Computed values

According to rev-vdW-DF2, an As atom occupying a Si lattice site in orthorhombic Hf₂PdSi₂ (Immm) (sublattice concentration 1/16) (remark: doubtful: it includes the strain energy of another functional's geometry) has a substitution energy E_sub of 0.32 eV. At the HSE level, the monoclinic Mg₂AgInS₄ (010) surface (Cm) (d_slab = 10.1 Å) shows a mean nearest-neighbour (NN) spacing of 2.413 Å, a film thickness measured between the outermost atomic centers of 8.812 Å and a minimum nearest-neighbour distance of 2.322 Å. According to rSCAN, a neutral Nb-on-Hf antisite (site 1 of 3) in trigonal Hf₃NbC₂Si₂ (P3m1) (supercell size: 32 atoms, reference: pure elements) (remark: doubtful: it includes the strain energy of another functional's geometry) has a formation energy E_f of 0.45 eV. According to HSE12, the trigonal CsSrSbBr₆ (11-20) surface (P312) (d_slab = 3.8 Å) (remark: doubtful: the cells may differ in a second way, such as a distortion that only some of them made, so their differences needn't come from the stated change) has an IP of 7.04 eV. At the PBEsol+SOC level, a neutral Mg vacancy in hexagonal CsMgBr₃ (P6₃/mmc) (supercell size: 30 atoms) (remark: doubtful: the moment doesn't fit the electron count, so bands are partly filled on this k-mesh) shows a total spin magnetic moment of the cell of 1.591 μ_B, a maximum site-projected spin moment of 0.141 μ_B and a maximum magnitude of the site-projected orbital moment of 0.073 μ_B. At the rev-vdW-DF2 level, a neutral S vacancy (site 5 of 7) in trigonal Mo₄S₇Se (P3m1) (supercell size: 36 atoms, reference: pure elements) shows a formation energy E_f of 3.22 eV. According to r²SCAN+SOC, the rhombohedral BaHfAs₂ (11-20) surface (R-3m) (d_slab = 8.0 Å) has an electron affinity (EA) of 2.93 eV. According to r²SCAN, MgScZn3 (Cmcm) has a formation energy from the elements of -0.29 eV atom⁻¹.